Calculated properties

crystal, case, theory, remark, infrared band strength per cell for out-of-plane polarisation [km/mol]
Si(001)-2×1 with adsorbed H on all spectator sites, "band of the wag of SiH2 bonded to C and Cl (one mode per cell) at the reacting site after the step SiH2Cl2(g) → SiH2Cl* + Cl* (at the two atoms of one dimer (bare Si and bare C)), in-plane cell area of 2.4 nm²", DFT-PBEsol, not checked against measurements; the product may have lower forms, 55